Bi1 Ca1 O6 Sr1 Y1 (P-1), (11-2) surface plane / r²SCAN / surface formation energy: 1.23 J/m²
O24 Sb1 Sc7 Y8 (P1), no spin / r2SCAN0 / ρ: 5.13 g cm⁻³
La3BiO6 (Cmcm) / r²SCAN / ρ: 6.76 g cm⁻³ / E_compound − E_competing phases: 12 meV atom⁻¹ / cohesive energy: 6.21 eV/atom
Hf1 O6 Si2 (C2/c) / r2SCAN+rVV10 / bulk modulus B: 106 GPa
Si1 Ta2 (Fddd), (101) surface plane / r²SCAN / work function φ: 4.45 eV
Ba16 O15 S1 (Im-3m) / r2SCAN0 / enthalpy of formation: -2.70 eV/atom
Au4 Yb1 (I4/m) / r2SCAN+rVV10 / ρ: 17.13 g cm⁻³ / E_compound − E_competing phases: -6 meV atom⁻¹ / DOS at EF: 0.98 per eV per atom
Ge1 S2 (P42/nmc) / r2SCAN+rVV10 / bulk modulus B: 35 GPa [lab value: Ge1 S2 (amorphous): bulk modulus = 13.5 GPa]
Ge1 O6 Si2 (C2/c) / r²SCAN / cell volume per atom: 10.8 Å³ per atom
Hf8Te7Se33 (C2/m), no spin / vdW-DF-cx / enthalpy of formation: -0.64 eV/atom
Cu4 In1 P10 (R3m), (10-11) surface plane / RPBE (remark: on the CuP3 side of (10−11), nearest to P) / RPBE energy barrier for dissociative chemisorption of H2(g): 0.614 eV / ETS for H2 dissociation in RPBE: 0.61 eV
Ge2 In6 O9 Pt1 (Fm-3m) / r²SCAN / modulus of rigidity (G): 56 GPa / elastic modulus: 149 GPa
La1 Mo2 O9 Sb1 (C2/c) / r²SCAN / cell volume per atom: 17.1 Å³ per atom
Mn3 O6 Te1 (R-3) / r2SCAN+U / ρ: 5.28 g cm⁻³ / E_compound − E_competing phases: 9 meV atom⁻¹ [lab value: density = 5.19 g/cm³ (Mg3TeO6 type, pycnometry)]
Hf2 N1 (Pnnm), no spin / r2SCAN+rVV10 / cell volume per atom: 15.2 Å³ per atom
Ge1 Nb5 (Cmmm), species: Se / r²SCAN / energy given off on taking up solid Se: 1.86 eV per Se atom / first-step mass gain due to Se uptake: 22.1 %